| formula | symmetry | system | method | remark | result |
|---|---|---|---|---|---|
| rhombohedral Ag5PdAl9 | R3, No. 146 | biaxially strained by +2.4% in the (10-10) plane | PET-OMat-S (machine-learned potential) | - | volume 18.2 Å³ per atom |
| Ag3NbSeTe3 | R3m | - | mBJ | - | calculated band gap 1.22 eV |
| orthorhombic CoB | Pnma, No. 62 | +1.5% [100]/[010] shear strain | r2SCAN | doubtful: the average over energy may be far from the value at the Fermi level itself, and can even change the other way | density of states within about 0.2 eV of the Fermi level 0.190 states/eV per atom |
| rhombohedral Pd3Pt2Ni3 | R3m, No. 160 | - | EAM (force field) | without LO-TO splitting | highest zone-center phonon 255 cm⁻¹ |